DFT results

We ran r2SCAN on Al2AgY (0001) (space group R-3m, no. 166) and found that its r2SCAN Ead(H2O) is -1.02 eV, its r2SCAN Ead(NH3) is -1.25 eV and its r2SCAN adsorption energy difference (H2O minus NH3) is 0.227 eV.

When the (010) surface of MgRu2P (space group Cmcm) is calculated with r2SCAN, the r2SCAN Ead(H2O) is -0.78 eV, the r2SCAN Ead(NH3) is -0.75 eV and the r2SCAN adsorption energy difference (H2O minus NH3) is -0.023 eV.

When Cu5Ba2Si4 (001) (space group C2/m, no. 12) is calculated with r2SCAN, the r2SCAN Ead(H2O) is -0.74 eV, the r2SCAN Ead(NH3) is -0.75 eV and the r2SCAN adsorption energy difference (H2O minus NH3) is 0.006 eV.

When tau-Sn2Ni21B6 (111) is calculated with r2SCAN, the r2SCAN Ead(H2O) is -0.69 eV.

We ran r2SCAN on InAg14Li (100) (space group Amm2, no. 38) and found that its r2SCAN Ead(H2O) is -0.65 eV, its r2SCAN Ead(NH3) is -0.74 eV and its r2SCAN adsorption energy difference (H2O minus NH3) is 0.090 eV.

We ran r2SCAN on Ru3Ge7 (111) (space group Im-3m, no. 229) and found that its r2SCAN Ead(H2O) is -0.51 eV, its r2SCAN Ead(NH3) is -0.90 eV and its r2SCAN adsorption energy difference (H2O minus NH3) is 0.39 eV.

When the (0001) surface of LuCu2Ga (space group P63/mmc) is calculated with r2SCAN, the r2SCAN Ead(H2O) is -0.93 eV, the r2SCAN Ead(NH3) is -1.08 eV and the r2SCAN adsorption energy difference (H2O minus NH3) is 0.147 eV.

We ran r2SCAN on 3R-NiAgO2 (0001) (space group R-3m, no. 166) (slab: large) and found that its r2SCAN Ead(H2O) is -0.51 eV.

We ran r2SCAN on Cu5Y3 (010) (space group Cmcm, no. 63) and found that its r2SCAN Ead(H2O) is -0.95 eV, its r2SCAN Ead(NH3) is -1.02 eV and its r2SCAN adsorption energy difference (H2O minus NH3) is 0.073 eV.

When C15 HfW2 (space group Fd-3m) is calculated with r2SCAN, the r2SCAN Ead(H2O) is -1.12 eV, the r2SCAN Ead(NH3) is -1.56 eV and the r2SCAN adsorption energy difference (H2O minus NH3) is 0.438 eV.

When Ga4Co5Fe (110) (space group P4/mmm, no. 123) is calculated with r2SCAN, the r2SCAN Ead(H2O) is -0.47 eV, the r2SCAN Ead(NH3) is -0.79 eV and the r2SCAN adsorption energy difference (H2O minus NH3) is 0.321 eV.

We ran r2SCAN on Cu6Ba2As3 (10-10) (space group P-62m, no. 189) and found that its r2SCAN Ead(H2O) is -0.97 eV, its r2SCAN Ead(NH3) is -0.84 eV and its r2SCAN adsorption energy difference (H2O minus NH3) is -0.127 eV.

We ran r2SCAN on Cu3Ga (space group P63/mmc) and found that its r2SCAN Ead(H2O) is -0.35 eV, its r2SCAN Ead(NH3) is -0.61 eV and its r2SCAN adsorption energy difference (H2O minus NH3) is 0.262 eV.

We ran r2SCAN on the (0001) surface of hcp Ho (space group P63/mmc) and found that its r2SCAN Ead(H2O) is -0.70 eV, its r2SCAN Ead(NH3) is -0.82 eV and its r2SCAN adsorption energy difference (H2O minus NH3) is 0.122 eV.